[r²SCAN] orthorhombic AlB₅Cr₄ (Cmcm): shear modulus of elasticity = 195 GPa, Young's modulus = 458 GPa
[r²SCAN] Hf5Al3C (P63/mcm): shear modulus of elasticity = 82 GPa, Young's modulus = 202 GPa